Computed values

1. CH2CHCHCH2* + O* → CH2CHCHCH* + OH* step on the (0001) surface of Ru: RPBE//rev-vdW-DF2 activation energy relative to the separately adsorbed reactants 1.46 eV
2. reaction Rh(MeCp)* + H* → Rh* + MeCpH* on Rh(211), MeCpH: 1-methylcyclopentadiene: optB88-vdW//rev-vdW-DF2 (remark: the same calculation in rev-vdW-DF2 missed its lab check; the saddle is only one stage's, and another may be higher; the barrier may be too low, as DFT didn't follow the whole path; DFT didn't follow the whole path) activation energy relative to the separately adsorbed reactants 1.45 eV